binary-encounter-Bethe (BEB) theory on Hartree-Fock orbitals with an ωB97M-V threshold gives gaseous Ir(O2CH)2 (name: bis(formato)iridium) (remark: not checked against measurements; Hartree-Fock's electronic state may differ from DFT's) a Maxwellian electron-impact ionization rate coefficient at Te = 2 eV of 2.3e-16 m³/s, a Maxwellian electron-impact ionization rate coefficient at Te = 3 eV of 2e-15 m³/s, a Maxwellian electron-impact ionization rate coefficient at Te = 5 eV of 1.4e-14 m³/s and a Maxwellian electron-impact ionization rate coefficient at Te = 10 eV of 7.9e-14 m³/s.